DFT results

IrCu2 in I4/mmm
functional: PBEsol
cell volume per atom: 12.4 Å³/atom

TaNbCN in P4/mmm, uniaxial strain ε = +4.5% along [001]
functional: PBEsol
density of states within about 0.2 eV of the Fermi energy: 0.397 states/eV per atom
Fermi-surface average of v_F: 8.089 10⁵ m/s

MoSnTe4 in P3m1
functional: PBE
remark: doubtful: it includes the strain energy of another functional's geometry
enthalpy of formation: 0.02 eV/atom

Pb2GeSiO8 in P3m1
functional: PBEsol
enthalpy of formation: -1.15 eV/atom

Pb2TiMnO6 in P4/mmm, uniaxial strain ε = -0.8% along [110]
functional: LDA
lattice constant a: 3.837 Å
c-axis length: 7.642 Å
ρ: 9.049 g/cm^3
average distance from each atom to its closest neighbor: 2.049 Å
minimum first-shell distance around O: 1.854 Å
maximum distance from O to its first-shell neighbors: 1.967 Å

CuPt-ordered Ga2PAs in R3m
functional: PBE
cell volume per atom: 22.2 Å³/atom

Pb3BrI5 in P3m1
functional: HSE06@PBE
calculated lowest direct bandgap: 2.755 eV

Na2MgCd in P63/mmc
functional: PBE
c33: 27.05 GPa
c44: 6.35 GPa